First-principles data

compound & case & theory & Ir–O separation for the bond that undergoes scission in the reaction [Å] & Mayer bond order of the Ir–O bond broken in the reaction & H–I separation for the bond that undergoes scission in the reaction [Å] & Mayer bond order of the H–I bond broken in the reaction & separation of the iridium and iodine atoms between which the reaction forms a bond [Å] & Mayer bond order of the Ir–I bond formed in the reaction \\
\hline
transition state of the gas-phase protolysis Ir(hfac)(CO)2 + HI → IrI(CO)2 + Hhfac & singlet path, step 1 of 2; Hhfac: hexafluoroacetylacetone (enol), hfac: hexafluoroacetylacetonate & ωB97X-D3(BJ) & 2.06 & 0.75 & 1.88 & 0.55 & 2.93 & 0.43 \\